monolayer WSSe (Se side down) in contact with Os (10-10) by r2SCAN+rVV10 -> work of adhesion W_adh for rigid separation 1.459 J m⁻², interfacial spacing 2.422 Å, contact work function 5.137 eV, vacuum level shift on adding the 2D layer -0.160 eV
F-43m GaSb(110) on P21/c As2Se3(010) by r2SCAN+rVV10 -> separation work 0.36 J m⁻², closest atomic contact across the interface 2.66 Å, interfacial dipole energy 0.05 eV
RhGa on CdTe(110) by r2SCAN with HSE06 band edges (remark: this method failed its lab check) -> n-SBH 0.20 eV, p-SBH 1.04 eV
RbHgF3 (110) covered by Ca3GeO (001) by r2SCAN+rVV10 with HSE06 band edges -> Ev(Ca3GeO) - Ev(RbHgF3) 2.45 eV, Ec(Ca3GeO) - Ec(RbHgF3) 0.83 eV